Simulation summary

Formula	Space group	Functional	Overall single-axis fraction of the CBM spin texture (r2SCAN) [%]	r2SCAN VBM valley splitting [meV]
sulvanite-type copper tantalum telluride	-	r2SCAN with spin-orbit coupling	33	0.000
YSiAs₂F₁₃	P1, no. 1	r2SCAN with spin-orbit coupling	69	0.000